Formula	Symmetry	Method	Interband imaginary permittivity ε″ at 0.5 eV	Interband imaginary permittivity ε″ at 0.75 eV	Interband imaginary permittivity ε″ at 1 eV	Interband imaginary permittivity ε″ at 1.25 eV	Interband imaginary permittivity ε″ at 1.5 eV	Interband imaginary permittivity ε″ at 2 eV
La8Si5As	I-4	r2SCAN	18	26	24	23	19	14